Task: estimate the RPBE//rev-vdW-DF2 result for the reaction MoBr4* + H* → MoBr3* + HBr* on Si-terminated hexagonal MoSi2(10-11) (remark: the surface itself rearranges; only an estimate, as no saddle converged; further bonds break past the saddle).
Answer: ΔE‡ from the separately adsorbed reactants 1.49 eV

Task: estimate the HSE06 result for the iron–beryllium complex (Fe<sub>Ga</sub>–Be<sub>i</sub>) in gallium nitride (GaN) (charge +2, spin 5/2, about Cs symmetry, nucleus: Ga with 4 N at 1.93 to 1.95 Å, 3.21 Å from the atom with the most spin, mean of 2 alike) (remark: the isotropic part lacks core polarization).
Answer: gallium-69 hyperfine parameter along the principal axis of weakest coupling 5.18 MHz, intermediate-magnitude principal value of the ⁶⁹Ga hyperfine tensor 5.98 MHz and ⁶⁹Ga principal hyperfine coupling constant (largest in magnitude) 8.94 MHz

Task: estimate the optB88-vdW//rev-vdW-DF2 result for the reaction SiH3CH3* → SiH2CH3* + H* on Si-terminated tetragonal WSi2(112) precovered with 14.5 Si per nm² (1.24 nm² cell) (remark: not checked against measurements; the surface itself rearranges; the layer rearranges into a lower form than its reference; an adsorbed state may be short-lived; the search may have missed a lower arrangement of the layer).
Answer: ΔE<sub>r</sub> (each adsorbed species calculated separately) -1.24 eV

Task: estimate the r2SCAN result for a sulfur interstitial in trinickel silicide (Ni<sub>3</sub>Si) (Pm-3m, no. 221) (energetically preferred site, S with 6 Ni and 2 Si neighbors) (remark: rough, from a coarse k-mesh).
Answer: defect relaxation volume 21.1 Å^3

Task: estimate the r2SCAN+rVV10//rev-vdW-DF2 result for single Cl atom on CoAl(110) (Al/Co termination) with 6.6 preadsorbed CH<sub>3</sub> per nm² (in-plane cell area 0.91 nm²) (remark: the same calculation in rev-vdW-DF2 missed its lab check on clean surfaces; the slab's lower magnetic state isn't used).
Answer: binding energy to the surface (negative if bound) -3.18 eV and change in adsorption energy relative to the clean surface (positive = weaker binding) 0.81 eV

Q: What does rev-vdW-DF2 give for an ordered monolayer of the phosphonic acid C6H7O3P (R-PO(OH)2 → RPO3H* + ½ H2, R = phenyl) on bare (111)-oriented iridium surface (areal density 4.49 nm⁻², 2-molecule supercell) (remark: this kind of calculation missed its lab check)?
A: The monolayer thickness (top atom of the uncoated surface to top atom of the molecules, excluding H) is 7.2 angstrom.

Q: What does LAK on r2SCAN geometries give for a Zn atom (bonded to 5 O; to 4 O without the defect; 3.29 Å from the defect) at an O vacancy holding two H (charge 0; as two H on metals; the missing O was bonded to 2 Ga and 2 Zn; nearest metals Ga at 2.2 Å, Ga at 2.4 Å, Zn at 2.5 Å, Zn at 2.6 Å and Ga at 3.6 Å) in amorphous gallium zinc oxide with an atomic Ga:Zn ratio of 2:1 (remark: such values missed their lab check; a learned potential made the glass)?
A: The ⁶⁷Zn quadrupolar coupling constant C_Q is -19.3 MHz.

Task: estimate the r2SCAN+rVV10 result for an orthorhombic (Pca2_1) Hf<sub>0.5</sub>Zr<sub>0.5</sub>O<sub>2</sub>(111) ferroelectric capacitor with Ru(0001) electrodes at zero bias (film 6 cation planes thick, ordered alloying, hcp Ru at the film's in-plane lattice constant, sharp monodomain, cubic fluorite reference for P, Nb monolayer substituting the top electrode's film-side first plane, polarization pointing from the top interface toward the bottom) (remark: not checked against measurements).
Answer: out-of-plane polarization change ΔP<sub>z</sub> from cubic fluorite to the film-center structure at zero field 43.4 μC/cm2, mid-film electric displacement 46.8 μC/cm2, mid-film ε<sub>⊥</sub> (vs. bulk clamped to the film's in-plane lattice) -0.2 % and avg. out-of-plane polar cation–anion offset (bulk) 0.17 angstrom

Task: estimate the HSE06 result for Al on B's site next to O on N's site in h-BN (P63/mmc) (at the measured lattice, charge 0, spin 1/2, about Cs symmetry, nucleus: B with 3 N at 1.44 to 1.45 Å, 2.51 Å from the atom with the most spin, mean of 2 alike) (remark: in a test radical the isotropic part was over 25% off the all-electron value).
Answer: ¹¹B isotropic HFCC -1.07 MHz and ¹¹B anisotropic hyperfine constant b (A∥ = a + 2b) -0.77 MHz

Q: What does ωB97M-V/C-PCM//B3LYP-D4 give for the aqueous cleavage of the Si-O bond of Si(OH)3-OB(OH)3⁻ (a cluster model of borosilicate glass) by two HF (associative mechanism, 3 additional explicit waters, preformed etchant complex at 1 mol/L) (remark: this method missed its lab check)?
A: The overall free-energy barrier ΔG‡ (25 °C, largest climb from the reactants or any earlier minimum) is 52.5 kJ mol⁻¹ and the log10(k<sub>Eyring</sub>/s⁻¹) per bond at 25 °C with 1 mol/L pre-associated etchant is 3.6.

Q: What does HSE06 on r2SCAN+rVV10 geometries give for Zn-Sn co-doped h-BN-like GaN (25% Zn, 25% Sn of cation sites), constrained to be planar (σ = 0, single SQS configuration, Ga<sub>24</sub>Zn<sub>12</sub>Sn<sub>12</sub>N<sub>48</sub>) (remark: not checked against measurements)?
A: The E − E<sub>wz</sub> is 354.5 meV per formula unit.

Q: What does HSE06 on r2SCAN geometries give for a Ga atom (bonded to 4 O; 2.50 Å from the defect) at an O vacancy with one H 2.2 Å away (charge -1; as H on metal; the missing O was bonded to 3 Ga; the metals nearest to the vacant site are Ga at 1.5 Å, Ga at 1.6 Å, Ga at 2.2 Å, In at 3.2 Å and Ga at 3.4 Å) in amorphous indium gallium oxide with an atomic In:Ga ratio of 1:5 (remark: such values missed their lab check; a learned potential made the glass; metals trap two of the electrons, and in HSE06 such forms are almost never as stable as charge +1)?
A: The C_Q (e²qQ/h) of ⁷¹Ga is 9.2 MHz.

Task: estimate the r2SCAN on HSE06 geometries result for the beryllium–vacancy pair (Be<sub>C</sub>–Va<sub>C</sub>) in carbon (C) (Fd-3m, no. 227) (charge +1, spin 1/2, about Cs symmetry, nucleus: Be with 6 C at 1.95 to 2.07 Å, part of the defect, 2.03 Å from the atom with the most spin) (remark: may not be the lowest state of this charge).
Answer: ⁹Be Fermi contact parameter 5.49 MHz, ⁹Be anisotropic hyperfine parameter b (A∥ = a + 2b) -2.92 MHz, quadrupole interaction constant eQV_zz/h for ⁹Be 1.14 MHz and Voronoi atomic spin population ρ 0.114 electrons

Task: estimate the optB86b-vdW on r2SCAN geometries result for Os on Mo's site in Mo2C (Pbcn) (rich limits set by the pure elements or spontaneous vacancies, ignoring other compounds) (remark: not checked against measurements).
Answer: solution energy of Os under Mo-rich conditions, relative to bulk Os 1.17 eV and solution energy of Os under C-rich conditions, relative to bulk Os 0.89 eV

Task: estimate the RPBE//r2SCAN+rVV10 result for the etch step *PdF + *F → PdF2(g) (the Pd is an adatom, and takes F from the terrace) on Pd(111) with 1.0 F per nm² on its terrace (1.05 nm² cell) (remark: not checked against measurements; its electronic state is in doubt).
Answer: energy of reaction to the adsorbed products, desorption energy not included -0.82 eV

Task: estimate the LAK on r2SCAN geometries result for an O atom (bonded to 4 In; 2.88 Å from the defect) at an O vacancy holding one H (charge +1; as H on metal; the missing O was bonded to 3 In; nearest metals In at 2.1 Å, In at 2.2 Å, In at 2.2 Å, In at 3.0 Å and In at 3.5 Å) in amorphous In-Ga-Zn oxide (In:Ga:Zn = 4:1:1) (remark: such values missed their lab check; a learned potential made the glass).
Answer: ¹⁷O quadrupolar coupling constant C_Q 1.86 MHz

Task: estimate the PBEsol on rescaled r2SCAN geometries result for a free-standing (110) slab, 0.42 nm thick, of osmium monosilicide (OsSi) (Pm-3m, no. 221) (2-layer slab at 300 K, current in the [1-10] direction) (remark: not checked against measurements).
Answer: ballistic conductance divided by width (G<sub>b</sub>/W) 6.89 G₀/nm, ballistic conductance normalised to cross-sectional area 1.29 ×10¹⁵ S/m², ballistic conductance per unit area normalised by its bulk value 2.73 and electrical conductivity normalized to the bulk value for the same constant relaxation time 1.25

Q: What does LC-ωPBE-D3(BJ)/SMD//B3LYP-D4 give for neutral Si–O bond hydrolysis in Si(OSiH<sub>3</sub>)F<sub>2</sub>–OSiH<sub>3</sub> (SiO<sub>2</sub> cluster model) in water (microsolvated with 1 extra H2O, in neat H2O, associative (via adduct)) (remark: this method missed its lab check)?
A: The product-complex free energy at 25 °C, referenced to the free reactants is 27.3 kJ mol⁻¹.

Q: What does HSE06 give for fluorine substituting for selenium in ordered Mg<sub>0.5</sub>Zn<sub>0.5</sub>Se (P-4m2, no. 115) (ordered alloy) (remark: the host's gap may be too narrow; this method missed its lab check)?
A: The (+/-) charge transition level above the VBM is 2.52 eV and the (+/-) charge transition level below the CBM is 0.42 eV.

Task: estimate the HISS result for N3≡Ga• + SH near the polar-face SiO<sub>2</sub>/GaN interface (0.6 Å inside GaN from interface 1, SiO<sub>2</sub>/GaN on the (0001) Ga face) (remark: one site in one model; the site was built around H, so may be tight; a lower structure may be missing; the passivant also bonds to other atoms; its depth differs with its charge; not checked against measurements).
Answer: ΔE<sub>b</sub> (positive if bound) relative to a free SH radical for E<sub>F</sub> = E<sub>VBM</sub>(GaN) 1.43 eV

Q: What does HSE06 give for an interface-adjacent O vacancy in the SiO<sub>2</sub>/4H-SiC(1-100) heterostructure (2.0 Å into the amorphous SiO2 from interface 1, at a site bonded to 2 Si, Fermi level at the VBM of 4H-SiC, against O2 molecules) (remark: one site in one model; the carrier is trapped on other atoms nearby; not checked against measurements)?
A: The defect formation energy in charge state -1 is 8.72 eV.

Task: estimate the HSE06 result for the carbon–yttrium complex (C<sub>Al</sub>–Y<sub>Al</sub>) in α-aluminum oxide (charge 0, spin 1/2, about C1 symmetry, nucleus: O with 4 Al at 1.84 to 1.97 Å, 2.54 Å from the atom with the most spin).
Answer: site-projected net spin of p character (PAW sphere) 0.010 electrons

Task: estimate the r2SCAN+rVV10 result for Zr/1T-SnS<sub>2</sub> monolayer (single adatom) (remark: may depend on the cell and k-mesh).
Answer: nearest-neighbour distance to S at the preferred adsorption site 2.40 angstrom, h<sub>ad</sub> at the global-minimum site (zero at the clean surface's outermost atom) 0.73 angstrom, Bader charge in the ground-state adsorption site 1.80 e and Hirshfeld spin moment (absolute value) of the adsorbed atom at its global-minimum adsorption site 0.10 μB

Task: estimate the r2SCAN+rVV10 result for a gain peak (mostly the symmetric C-H stretch of CH3 bonded to In) in the infrared difference spectrum (after less before, reacting groups only, field normal to the surface, 20 cm-1 line width) of the step InMe3 → InMe2* + Me* on Rh(111) with no preadsorbed species (in-plane cell area of 1.0 nm²) (remark: such values missed their lab check in r2SCAN+rVV10; the product may have lower forms).
Answer: harmonic frequency ω 3013 cm⁻¹